First-principles data

| Formula | Symmetry | System | Method | Remark | Result |
|---|---|---|---|---|---|
| tetragonal molybdenum silicide (MoSi2) | I4/mmm, No. 139 | substitutional cobalt on the molybdenum site (CoMo) | RPBE on r2SCAN geometries | not checked against measurements; may not be converged with the cell's size | solution energy (against bulk Co and bulk Mo) 1.77 eV |
| cubic tungsten nitride (WN) | Pm-3m, No. 221 | oxygen interstitial defect (O_i), most stable, O-for-N kick-out, O surrounded by 4 W, host N relaxed off lattice sites, reservoir O2(g) | r2SCAN+rVV10 on rescaled r2SCAN geometries | not checked against measurements; the lowest interstitial has a host atom off its site, which may take a high barrier to reach; in the undisturbed crystal it would dissolve less, bind to vacancies much more strongly and perhaps move faster | solution energy (without zero-point energy) -2.27 eV; solution energy (with zero-point energy from r2SCAN) -2.24 eV |
| CoSi2 | Fm-3m | La on Si's site, rich limits set by the pure elements or spontaneous vacancies, ignoring other compounds | PBEsol on r2SCAN geometries | not checked against measurements | solution energy (Co-rich, La from bulk La) 2.36 eV; solution energy (Si-rich, La from bulk La) 3.23 eV |
| amorphous La2Si2O7 | - | one Kr atom, at one cell's lowest site, centred 2.61 Å from the nearest atom of the undisturbed glass, closest contact Kr to O 2.85 Å | r2SCAN on r2SCAN+rVV10 geometries | not checked against measurements; a learned potential made the glass | solution energy (from the free gas, negative if bound) 0.75 eV |
| orthorhombic molybdenum carbide (Mo2C) | Pbcn, No. 60 | substitutional platinum on the carbon site (PtC), Δμi ≤ 0 and vacancy E_f ≥ 0 as the only bounds on the rich limits, no limits from other compounds | optB86b-vdW on r2SCAN geometries | not checked against measurements | solution energy (Mo-rich, Pt from bulk Pt) 4.62 eV; solution energy (C-rich, Pt from bulk Pt) 5.18 eV |
| cubic nickel silicide (Ni3Si) | Pm-3m, No. 221 | substitutional magnesium on the nickel site (MgNi) | RPBE on r2SCAN geometries | not checked against measurements | solution energy (against bulk Mg and bulk Ni) 0.77 eV |
| Mo3Si | Pm-3n | Ag on Si's site, rich limits set by the pure elements or spontaneous vacancies, ignoring other compounds | optB86b-vdW on r2SCAN geometries | not checked against measurements | solution energy (Mo-rich, Ag from bulk Ag) 1.33 eV; solution energy (Si-rich, Ag from bulk Ag) 2.55 eV |
| cubic intermetallic AuAl2 | Fm-3m, No. 225 | substitutional germanium on the gold site (GeAu), Δμi ≤ 0 and vacancy E_f ≥ 0 as the only bounds on the rich limits, no limits from other compounds | r2SCAN | not checked against measurements | solution energy (Au-rich, Ge from bulk Ge) 1.33 eV; solution energy (Al-rich, Ge from bulk Ge) -0.12 eV |
| trigonal vanadium nitride (V2N) | P-31m, No. 162 | silicon interstitial defect (Si_i) | RPBE on r2SCAN geometries | not checked against measurements | solution energy (against bulk Si) 3.93 eV |
| Cr interstitial in a-Si3N4 | - | charge state 0, averaged over the lowest-energy site in each cell | r2SCAN | not checked against measurements; a learned potential made the glass; the guest binds to a flaw of the glass in some cells; the glass settled further in some cells | solution energy (against bulk Cr) 0.43 eV; solution energy (against a free Cr atom) -3.06 eV |
| hexagonal vanadium silicide (VSi2) | P6222, No. 180 | bromine interstitial defect (Br_i), energetically most favorable site, Br dislodges Si and takes its place, 5 V and 9 Si around Br, host Si moved off regular sites, for HBr decomposing to dissolved Br and free H2 | PBEsol on rescaled r2SCAN geometries | not checked against measurements; the lowest interstitial has a host atom off its site, which may take a high barrier to reach; in the undisturbed crystal it would dissolve less, bind to vacancies much more strongly and perhaps move faster | solution energy (without zero-point energy) 8.05 eV; solution energy (with zero-point energy from r2SCAN) 8.06 eV |
| tetragonal intermetallic Ru2Al3 | I4/mmm, No. 139 | substitutional zinc on the aluminum site (ZnAl), most favorable crystallographically distinct site | PBEsol on r2SCAN geometries | not checked against measurements | solution energy (against bulk Zn and bulk Al) 1.16 eV |
| RhSi | Pnma | Nb on Rh's site | PBEsol on r2SCAN geometries | not checked against measurements; may not be converged with the cell's size | solution energy (against bulk Nb and bulk Rh) 1.98 eV |
| amorphous Al3O3N | - | one triplet O2 molecule, at one cell's lowest site, centred 2.13 Å from the nearest atom of the undisturbed glass, closest contact O to Al 2.28 Å | r2SCAN on r2SCAN+rVV10 geometries | not checked against measurements; a learned potential made the glass; bonds of the glass change; the search can miss sites where the gas takes an electron or reacts; the gas is partly an ion, which semilocal DFT favours | solution energy (from the free gas, negative if bound) 1.64 eV |
| TiN | Fm-3m | Rh on N's site | optB86b-vdW on r2SCAN geometries | not checked against measurements | solution energy (against bulk Rh and N2) 6.87 eV |
| trigonal tantalum carbide (Ta2C) | P-3m1, No. 164 | substitutional rhodium on the carbon site (RhC), Δμi ≤ 0 and vacancy E_f ≥ 0 as the only bounds on the rich limits, no limits from other compounds | optB86b-vdW on r2SCAN geometries | not checked against measurements | solution energy (Ta-rich, Rh from bulk Rh) 4.26 eV; solution energy (C-rich, Rh from bulk Rh) 6.25 eV |